r²SCAN+rVV10 with HSE06 band edges predicts that a GaSe/GeBi2Te4 heterobilayer (remark: this method failed a lab check: barrier for holes) has a hole barrier from GeBi2Te4 into GaSe of 0.989 eV.
DFT (r2SCAN) gives Ru on AlGaSb2(001) an interfacial energy σ of 1.03 J m⁻².
r²SCAN+rVV10 gives F-43m CuBr(110) on I-42d CuAlSe2(110) (remark: this method missed its lab check) a hole barrier from CuBr into CuAlSe2 of 0.26 eV and an electron barrier from CuAlSe2 into CuBr of -0.40 eV.
DFT (r2SCAN) predicts that PtGe2 in contact with CdSe(000-1) has an interfacial energy σ of 0.92 J m⁻².
r²SCAN+rVV10 gives β-TeO3(01-12)/orthorhombic Ca2Sn(100) a W_sep of 7.03 J m⁻², a shortest interatomic distance across the interface of 2.17 angstrom and an interface dipole barrier of 5.36 eV.
HSE06 with r²SCAN's spin-orbit shift predicts that a ZrSe2/WSeS heterobilayer has a calculated energy gap of WSeS of 1.904 eV and a calculated energy gap of ZrSe2 of 1.075 eV.
r²SCAN+rVV10 gives rhombohedral CuRhO2(10-14)/orthorhombic CaSO4(100) a W_sep of 0.41 J m⁻², a shortest interatomic distance across the interface of 2.28 angstrom and an interface dipole barrier of 0.30 eV.
r²SCAN+rVV10 gives Pb(001) on a TiO2(001) (brookite structure) substrate (remark: this method failed a lab check: a work of adhesion's change between two substrates) a W_sep of 0.45 J m⁻², an interfacial work of adhesion (bounded above by 2γ of the metal) of 0.45 J m⁻² and a contact angle of 92 deg.
r²SCAN+rVV10 predicts that NaCl-type NdTe(100)/hexagonal CdSe(10-10) has a shortest interatomic distance across the interface of 2.86 angstrom and an interface dipole barrier of -1.70 eV.
r²SCAN+rVV10 with HSE06 band edges gives a film of tetragonal TlSe(110) on cubic Si(100) a hole barrier from TlSe into Si of 0.35 eV and an electron barrier from Si into TlSe of -0.24 eV.
DFT (r2SCAN) gives the a-Zr0.6Ti0.4O2/ML MoS2 interface (remark: a learned potential made the glass; this method failed its lab check) a density of the insulating layer of 4.575 g/cc and a high-frequency dielectric constant of the insulator of 4.676.
r²SCAN with HSE06 band edges gives crystalline MoVN2 on amorphous ZrO2 with 4.5 O/nm² between them (remark: a learned potential made the glass; doubtful) an EF − Ev at the interface of 3.038 eV.
HSE06 with spin–orbit coupling gives the interface of Al0.9375In0.0625Sb with In0.6875Al0.3125As0.5625Sb0.4375 (substrate: GaSb(001)) an electron barrier from Al0.9375In0.0625Sb into In0.6875Al0.3125As0.5625Sb0.4375 of -0.787 eV, a hole barrier from Al0.9375In0.0625Sb into In0.6875Al0.3125As0.5625Sb0.4375 of 0.024 eV, a calculated energy gap of Al0.9375In0.0625Sb of 1.402 eV and a calculated energy gap of In0.6875Al0.3125As0.5625Sb0.4375 of 0.639 eV.
r²SCAN+rVV10 predicts that Y(0001) on a LaOBr(001) (matlockite structure) substrate (remark: this method failed a lab check: a work of adhesion's change between two substrates) has a W_sep of 0.63 J m⁻², an interfacial work of adhesion (bounded above by 2γ of the metal) of 0.63 J m⁻² and a contact angle of 119 deg.
r²SCAN with HSE06 band edges gives Y in contact with CdS(0001) (remark: this method failed a lab check: a barrier's change between two contacts on one III–V crystal; this method failed a lab check: a barrier's change between two nitrides or other such compounds on Si or Ge) an Ec − EF at the interface of -0.35 eV and an EF − Ev at the interface of 2.51 eV.
Measurements on HfSi on Si find a Schottky barrier for electrons of 0.53 eV (n-type, highest reported value). r²SCAN with HSE06 band edges predicts that HfSi in contact with Si(110) (remark: this method failed its lab check) has an Ec − EF at the interface of 0.34 eV and an EF − Ev at the interface of 0.78 eV.